DFT results

karrooite (MgTi$_2$O$_5$) by the RPA on the bulk modulus (on r²SCAN's orbitals) → bulk modulus K calculated within the RPA 181 GPa [experimental value: bulk modulus 165 GPa (karrooite, pseudobrookite type, ordered cations, isothermal, K' fixed at 4, high-pressure X-ray diffraction)]